| formula | symmetry | system | method | remark | result |
|---|---|---|---|---|---|
| LaPd$_2$Al$_2$ | P4/nmm | (100) surface plane, d$_{slab}$ = 6.6 Å | DFT (PBE) | doubtful: it includes the strain energy of another functional's geometry | surface energy σ 1.17 J/m2 |
| SnScSbTe4 | - | neutral Sn-on-Sb antisite in a sheet, 28-atom cell | DFT-LDA | - | geometric thickness (center to center of the outermost atoms) 10.66 Å; average outward relaxation of the first-neighbor shell around the defect 0.027 Å; largest displacement of a host atom 0.038 Å |
| Ge$_3$S$_5$Se | - | free-standing 2D crystal | DFT (PBE) | - | mean nearest-neighbor separation 2.439 Å; geometric thickness (center to center of the outermost atoms) 2.936 Å; unit-cell parameter a 6.020 Å; mean bond length at the Ge site for 6-fold coordination 2.456 Å |
| LaRu2Al2B | P4/mmm | - | DFT (PBE) | - | DOS near E$_F$ (about ±0.4 eV) 0.418 states/eV per atom |
| CuO | - | sheet | DFT (PBEsol) | - | E$_{vac}$ − E$_F$ 4.96 eV |
| Zr$_2$Si | I4/mcm | (101) surface plane, d$_{slab}$ = 4.1 Å | DFT (PBEsol) | - | surface energy σ 2.15 J/m2 |
| Sn$_2$ZnO$_3$ | P2$_1$/m | free-standing 2D crystal, thickness of 2 layers | HSE03 | - | E$_{vac}$ − E$_{CBM}$ 3.08 eV |
| rock-salt LiCl | - | (001) surface plane, d$_{slab}$ = 10.1 Å | DFT (PBEsol) | - | surface energy σ 0.17 J/m2 |